Simulation summary

- NiZn13 (110) [C2/m], 12.0 Å thick film: PBEsol surface energy 1.1 J/m2